Simulation summary

ordered BeSnAs<sub>1.5</sub>P<sub>0.5</sub> (C2, No. 5), Be-site vacancy
functional: r2SCAN with HSE06 band edges
remark: further charges may be stable
zero-phonon line (ZPL) for electron capture at q = 0: 0.83 eV
relaxation energy E<sub>rel</sub> (electron capture, initial charge 0): 0.95 eV
average phonon energy for electron capture in charge state 0: 7 meV
Huang–Rhys factor (lower bound) for electron capture in the 0 charge state: 136.2
classical barrier for electron capture by multiphonon emission at a center of charge 0: 0.00 eV

La<sub>3</sub>YO<sub>6</sub> (Ia-3, No. 206), O-site vacancy
functional: hybrid DFT (HSE06)
remark: further charges may be stable
zero-phonon line for hole capture in charge state +1: 2.92 eV
relaxation energy for hole capture in charge state +1: 0.76 eV
⟨ħω⟩ (h⁺ capture, initial q = +1): 51 meV
S (Huang–Rhys, lower bound) for h⁺ capture at q = +1: 15.0
classical hole capture barrier (q = +1): 1.54 eV
emission peak energy for radiative hole capture in charge state +1: 2.16 eV

MgCdTe2 (P3m1), Li on Cd's site
functional: r2SCAN+rVV10 with HSE06 band edges
remark: further charges may be stable
zero-phonon line (ZPL) for electron capture at q = 0: 1.99 eV
relaxation energy E<sub>rel</sub> (electron capture, initial charge 0): 0.37 eV
average phonon energy for electron capture in charge state 0: 25 meV
Huang–Rhys factor (lower bound) for electron capture in the 0 charge state: 14.7
classical barrier for electron capture by multiphonon emission at a center of charge 0: 1.76 eV
luminescence band maximum for radiative capture of an electron by the defect with charge 0: 1.62 eV

α-germanium monoselenide, Ge-on-Se antisite defect
functional: r2SCAN+rVV10 with HSE06 band edges
remark: further charges may be stable
zero-phonon line (ZPL) for electron capture at q = 0: 0.79 eV
relaxation energy E<sub>rel</sub> (electron capture, initial charge 0): 0.17 eV
average phonon energy for electron capture in charge state 0: 17 meV
Huang–Rhys factor (lower bound) for electron capture in the 0 charge state: 9.6
classical barrier for electron capture by multiphonon emission at a center of charge 0: 0.57 eV
luminescence band maximum for radiative capture of an electron by the defect with charge 0: 0.62 eV

Rb<sub>2</sub>TbYO<sub>4</sub> (P-3m1, No. 164), Rb-on-Tb antisite defect
functional: r2SCAN with HSE06 band edges
remark: further charges may be stable
zero-phonon line (ZPL) for electron capture at q = -1: 3.38 eV
relaxation energy E<sub>rel</sub> (electron capture, initial charge -1): 0.91 eV
average phonon energy for electron capture in charge state -1: 36 meV
Huang–Rhys factor (lower bound) for electron capture in the -1 charge state: 24.9
classical barrier for electron capture by multiphonon emission at a center of charge -1: 1.69 eV
luminescence band maximum for radiative capture of an electron by the defect with charge -1: 2.47 eV

ordered MgTe<sub>0.5</sub>S<sub>0.5</sub> (P3m1, No. 156), Dy replacing Mg, 1a position with (x, y, z) = (0, 0, 0)
functional: r2SCAN+rVV10 with HSE06 band edges
remark: further charges may be stable
zero-phonon line for hole capture in charge state 0: 2.25 eV
relaxation energy for hole capture in charge state 0: 0.49 eV
⟨ħω⟩ (h⁺ capture, initial q = 0): 30 meV
S (Huang–Rhys, lower bound) for h⁺ capture at q = 0: 16.5
classical hole capture barrier (q = 0): 1.58 eV
emission peak energy for radiative hole capture in charge state 0: 1.76 eV

SrB<sub>2</sub>S<sub>4</sub> (P2<sub>1</sub>/c, No. 14), B-on-S antisite defect, Wyckoff position 4e at (0.47, 0.2, 0.06)
functional: r2SCAN with HSE06 band edges
remark: further charges may be stable
zero-phonon line for hole capture in charge state -1: 2.13 eV
relaxation energy for hole capture in charge state -1: 0.54 eV
⟨ħω⟩ (h⁺ capture, initial q = -1): 57 meV
classical hole capture barrier (q = -1): 1.19 eV
emission peak energy for radiative hole capture in charge state -1: 1.60 eV
PL FWHM (300 K, hole capture, initial charge -1): 0.46 eV

BaCaMgSbP (Cmc2<sub>1</sub>, No. 36), C replacing P
functional: r2SCAN+rVV10 with HSE06 band edges
zero-phonon line (ZPL) for electron capture at q = 0: 0.70 eV
relaxation energy E<sub>rel</sub> (electron capture, initial charge 0): 0.32 eV
average phonon energy for electron capture in charge state 0: 23 meV
Huang–Rhys factor (lower bound) for electron capture in the 0 charge state: 13.6
classical barrier for electron capture by multiphonon emission at a center of charge 0: 0.12 eV
luminescence band maximum for radiative capture of an electron by the defect with charge 0: 0.38 eV